At the PBEsol (partly with r²SCAN force constants) + T-matrix and Boltzmann transport level, P-site Cl in InP (indium phosphide) (q = 0, Cl displaced into an interstitial–vacancy-like geometry, n_def = 1 × 10²⁰ cm⁻³, T = 300 K, BTE-RTA) (remark: the same calculation in r2SCAN missed its lab check; rough, as an atom is too loosely held to be harmonic) shows a 50% accumulation frequency of the lattice thermal conductivity of 0.74 THz and a MFP below which phonons contribute 50% of the lattice thermal conductivity of 230 nm.
According to PBEsol (partly with r²SCAN force constants) + T-matrix and Boltzmann transport, C-site Al in 4H-silicon carbide (Al_C(h) in 4H, charge state +3, 2 unpaired e⁻, off-center, interstitial–vacancy-pair-like, phonon scattering by free carriers omitted, N = 1×10^20 cm^-3, T = 300 K, RTA) (remark: the same calculation in r2SCAN missed its lab check on dopants that give free carriers; the defect's scattering is probably a little low; leaves out scattering by the defect's spin or reorientation; from a small supercell, whose images affect the defect strongly) has a 50% accumulation frequency of the lattice thermal conductivity of 2.0 THz and a MFP below which phonons contribute 50% of the lattice thermal conductivity of 1600 nm.